With PBEsol, we obtain for a sheet of InBiBr6 (remark: doubtful: the cell and its end members may not have kept one structure) a mixing enthalpy ΔH_mix with respect to BiBr₃ and InBr₃ in the same 2D structure of 3.504 meV/atom.